Simulation summary

Within r²SCAN, TiTaSi in Fddd (anion: Si) is found to have a ΔE_hydrolysis (to SiH4) of -1.81 eV per H₂O.